Co₂Fe₅ in Fmmm, substitutional platinum impurity at the cobalt site, +1.2% (001) biaxial strain ({110} of the parent cubic lattice), 25% Pt-doped | PBE | density of states N(E) averaged over approximately EF ± 0.4 eV: 0.967 states/eV per atom | spin polarization near EF: -28.57 % | total magnetic moment per cell: 30.92 μB | maximum atom-resolved spin moment: 2.716 μB
CuFeSe₂ in P4̄2m, neutral antisite iron on the copper sublattice (10-fold site), supercell of 32 atoms | r²SCAN | density of states N(E) averaged over approximately EF ± 0.4 eV: 0.130 states/eV per atom | spin polarization near EF: 9.15 % | total magnetic moment per cell: 2.997 μB | maximum atom-resolved spin moment: 3.242 μB
CNNbTa in P3m1 | PBEsol | density of states N(E) averaged over approximately EF ± 0.4 eV: 0.493 states/eV per atom
Br₃CaMgPSn in Pmmm | PBEsol | density of states N(E) averaged over approximately EF ± 0.4 eV: 0.118 states/eV per atom | max. Γ phonon freq. (computed cell): 235.4 cm^-1
alpha-CTa₂ | PBEsol | density of states N(E) averaged over approximately EF ± 0.4 eV: 0.289 states/eV per atom
Hf₂N₆NbZr₃ in P2/m, neutral nitrogen vacancy (next to 2 Hf, 2 Nb and 2 Zr), supercell of 24 atoms | r²SCAN | density of states N(E) averaged over approximately EF ± 0.4 eV: 0.310 states/eV per atom
C15 Al₂Ca, neutral calcium vacancy, supercell of 24 atoms | PBEsol+D3(BJ) | density of states N(E) averaged over approximately EF ± 0.4 eV: 0.541 states/eV per atom
ordered Ga₀.₁₂₅Al₀.₈₇₅ in Cmmm, neutral gallium vacancy, supercell of 32 atoms | r²SCAN | density of states N(E) averaged over approximately EF ± 0.4 eV: 0.377 states/eV per atom